DFT results

HISS gives V_O–H complex near the a-Al2O3/a-SiO2 interface (0.6 Å from interface 1 on the amorphous Al2O3 side) (remark: one site in one model; one charge is only metastable; the glass itself may hold the carrier; includes a wider rearrangement of the stack; the same calculation in HSE06 missed its lab check) a trap energy ET − EV for the +1/0 transition, with respect to the a-Al2O3 valence band of 6.68 eV.